compound  case  method  remark  Bader charge on Ru in the ground state [e]  Bader charge on core-ionised Ru, counting the hole's positive charge [e]
bare Ru(0001)  surface Ru atom (bonded to 9 Ru, and to Si of the adsorbate; level with the adsorbate-free surface's top heavy atom) beside the adsorbed product of the step SiCl4 → SiCl3* + Cl*, coverage 0.99 per nm²  r²SCAN on r²SCAN+rVV10 geometries  the product may have lower forms  -0.35  -0.63